According to DFT-r2SCAN, 1/3[-1-123](11-22) slip in Re (P6_3/mmc) (remark: not checked against measurements) has a γ_usf, relaxed parallel as well as perpendicular to the slip plane of 2139 mJ/m² and a fraction of the full slip at which the generalized stacking fault energy peaks, also relaxed laterally of 0.73. According to PBEsol on r2SCAN geometries, slip on (001) with slip vector [110] in RhSi (P2_13) (between atomic planes 1.43 Å apart) (remark: not checked against measurements) has an unstable stacking energy, atoms relaxed only perpendicular to the fault plane of 2277 mJ/m². At the PBEsol on r2SCAN geometries level, 1/2[1-10](111) slip in Si (Fd-3m) (in the shuffle set, under 3% compressive strain along the plane's normal, counting the work against that constant stress) (remark: not checked against measurements) shows an unstable stacking energy, atoms relaxed only perpendicular to the fault plane of 1317 mJ/m². At the PBEsol on r2SCAN geometries level, slip by 1/2[1-11] on (110) in RhAl (Pm-3m) (under 3% tensile strain along the plane's normal, counting the work against that constant stress) (remark: not checked against measurements; the energy rises all the way to the end) shows an unstable stacking energy, atoms relaxed only perpendicular to the fault plane of 941 mJ/m². According to DFT-r2SCAN, 1/3[1-100](0001) slip in InN (P6_3mc) (in the glide set, with 10×10²⁰ free holes per cm³) (remark: not checked against measurements) has an unstable stacking energy, atoms relaxed only perpendicular to the fault plane of 1372 mJ/m², a fractional slip displacement at the energy maximum, relaxed only along the plane normal of 0.5, a τ_max (relaxed only along the normal) of 21.75 GPa and a GSFE at full slip (normal relaxation only) of 81.9 mJ/m². At the LDA on r2SCAN geometries level, slip by [110] on (001) in CoSi (P213) (between atomic planes 1.28 Å apart) (remark: not checked against measurements) shows an unstable stacking energy, atoms relaxed only perpendicular to the fault plane of 2999 mJ/m². According to LDA on r2SCAN geometries, 1/6[11-2](111) slip in Cu3Au (Pm-3m) (between atomic planes 2.09 Å apart, under 3% compressive strain along the plane's normal, counting the work against that constant stress) (remark: not checked against measurements) has an unstable stacking energy, atoms relaxed only perpendicular to the fault plane of 274 mJ/m² and a GSFE at full slip (normal relaxation only) of 226 mJ/m². According to RPBE on r2SCAN geometries, slip on (110) with slip vector [001] in CuBe (Pm-3m) (remark: not checked against measurements) has an unstable stacking energy, atoms relaxed only perpendicular to the fault plane of 1032 mJ/m². According to DFT-r2SCAN, 1/6[11-2](111) slip in BP (F-43m) (in the glide set, beside an intrinsic fault, as in twinning) (remark: not checked against measurements) has a γ_us (normal relaxation only, referenced to perfect crystal) of 2930 mJ/m², a fractional slip displacement at the energy maximum, relaxed only along the plane normal of 0.5, a τ_max (relaxed only along the normal) of 52.66 GPa and a γ at the end point of the slip curve, zero at the perfect crystal, atoms relaxed only perpendicular to the slip plane of 44.9 mJ/m². According to LDA on r2SCAN geometries, slip on (010) with slip vector [100] in Cu3Ge (Pmmn) (between atomic planes 2.08 Å apart, axes b < c < a) (remark: not checked against measurements) has a γ_usf, relaxed parallel as well as perpendicular to the slip plane of 439 mJ/m². At the HSE06 on r2SCAN geometries level, slip by 1/2[110] on (001) in AlN (F-43m) (between atomic planes 1.09 Å apart) (remark: not checked against measurements) shows a γ_usf, relaxed parallel as well as perpendicular to the slip plane of 5163 mJ/m². According to DFT-r2SCAN, slip on (013) with slip vector [100] in WSi2 (I4/mmm) (between atomic planes 2.00 Å apart) (remark: not checked against measurements) has an unstable stacking energy, atoms relaxed only perpendicular to the fault plane of 3319 mJ/m², a fractional slip displacement at the energy maximum, relaxed only along the plane normal of 0.5 and a τ_max (relaxed only along the normal) of 31.62 GPa. According to LDA on r2SCAN geometries, 1/6[11-2](111) slip in GaAs (F-43m) (in the glide set, under 2% compressive biaxial strain in the plane) (remark: not checked against measurements) has an unstable stacking energy, atoms relaxed only perpendicular to the fault plane of 1443 mJ/m² and a GSFE at full slip (normal relaxation only) of 36.2 mJ/m². At the LDA on r2SCAN geometries level, slip by 1/2[11-1] on (112) in NiAl (Pm-3m) (remark: not checked against measurements) shows an unstable stacking energy, atoms relaxed only perpendicular to the fault plane of 959 mJ/m² and a GSFE at full slip (normal relaxation only) of 1018 mJ/m². At the RPBE on r2SCAN geometries level, 1/2[1-10](110) slip in TaC (Fm-3m) (under 3% tensile strain along the plane's normal, counting the work against that constant stress) (remark: not checked against measurements) shows an unstable stacking energy, atoms relaxed only perpendicular to the fault plane of 801 mJ/m². At the PBEsol on r2SCAN geometries level, slip by 1/2[1-10] on (111) in InAs (F-43m) (in the shuffle set, with 10×10²⁰ free electrons per cm³) (remark: not checked against measurements) shows an unstable stacking energy, atoms relaxed only perpendicular to the fault plane of 585 mJ/m². According to LDA on r2SCAN geometries, slip by 1/2[1-10] on (111) in GaP (F-43m) (in the shuffle set) (remark: not checked against measurements) has a γ_usf, relaxed parallel as well as perpendicular to the slip plane of 1313 mJ/m². According to DFT-r2SCAN, slip on (10-10) with slip vector [0001] in GaN (P6_3mc) (between atomic planes 1.84 Å apart) (remark: not checked against measurements; a relaxation didn't converge; the crystal came apart on this path, so it's no barrier to slip) has an unstable stacking energy, atoms relaxed only perpendicular to the fault plane of 4343 mJ/m², a fractional slip displacement at the energy maximum, relaxed only along the plane normal of 0.44 and a τ_max (relaxed only along the normal) of 36.81 GPa. At the LDA on r2SCAN geometries level, 1/2[1-10](111) slip in CdTe (F-43m) (in the shuffle set, under 3% tensile strain along the plane's normal, counting the work against that constant stress) (remark: not checked against measurements) shows a γ_usf, relaxed parallel as well as perpendicular to the slip plane of 463 mJ/m². At the RPBE on r2SCAN geometries level, slip on (010) with slip vector [100] in Sn (I4_1/amd) (remark: not checked against measurements) shows an unstable stacking energy, atoms relaxed only perpendicular to the fault plane of 223 mJ/m². At the PBEsol on r2SCAN geometries level, 1/2[1-10](111) slip in BeTe (F-43m) (in the glide set) (remark: not checked against measurements) shows an unstable stacking energy, atoms relaxed only perpendicular to the fault plane of 2772 mJ/m². At the PBEsol on r2SCAN geometries level, 1/3[1-100](0001) slip in Ti (P6_3/mmc) (remark: not checked against measurements) shows an unstable stacking energy, atoms relaxed only perpendicular to the fault plane of 408 mJ/m² and a GSFE at full slip (normal relaxation only) of 324 mJ/m². At the DFT-r2SCAN level, slip on (001) with slip vector [100] in CoSi2 (Fm-3m) (between atomic planes 1.33 Å apart) (remark: not checked against measurements) shows an unstable stacking energy, atoms relaxed only perpendicular to the fault plane of 2098 mJ/m², a fractional slip displacement at the energy maximum, relaxed only along the plane normal of 0.27 and a τ_max (relaxed only along the normal) of 23.72 GPa. At the PBEsol on r2SCAN geometries level, slip by 1/2[1-10] on (111) in SiC (F-43m) (in the shuffle set, with 10×10²⁰ free electrons per cm³) (remark: not checked against measurements) shows a γ_usf, relaxed parallel as well as perpendicular to the slip plane of 3331 mJ/m².